Computed values

the reaction SiIOCH(CH2N(CH3)2)(CH3)* → dmap* + SiI* on Si-terminated NiSi2(111), dmap: 1-dimethylamino-2-propoxide by RPBE//rev-vdW-DF2 => forward activation barrier from the adsorbed reactant 0.25 eV
reaction cyclo[C(CH2CH3)CH2CHCHCHCH]* → PhEt* + H* on Mo(321), PhEt: ethylbenzene by r2SCAN+rVV10//rev-vdW-DF2 (remark: the same calculation in rev-vdW-DF2 missed its lab check) => forward activation barrier from the adsorbed reactant 0.29 eV
the reaction CH2OH* → CH2* + OH* on N/Ti-terminated TiN(100) by r2SCAN+rVV10//rev-vdW-DF2 (remark: the same calculation in rev-vdW-DF2 missed its lab check) => forward activation barrier from the adsorbed reactant 0.72 eV
CH3NCHC(CH2)OH* → CH3NCHC(CH2)O* + H* step on the Ni-terminated δ-Ni2Si(100) slab (axes b < a < c) by optB88-vdW//rev-vdW-DF2 (remark: the same calculation in rev-vdW-DF2 missed its lab check) => forward activation barrier from the adsorbed reactant 0.85 eV, transition-state level on the energy profile, with the gas-phase reactant as zero -1.18 eV